Computed values

Formula; System; Method; Remark; Mean bond length of Ti [Å]; Shortest bond of Ti [Å]; Effective coordination number of Ti; Largest displacement of Ti from its ideal site [Å]; Mean bond length of B [Å]; Shortest bond of B [Å]
rutile TiO2 with 1 B for Ti and 1 F for O in 16 formula units; lowest arrangement found, stress-free, space group P1; r2SCAN+rVV10; "not checked against measurements; the rutile cell can't hold a distortion that may lower it"; 1.945; 1.765; 5.8; 0.20; 1.390; 1.378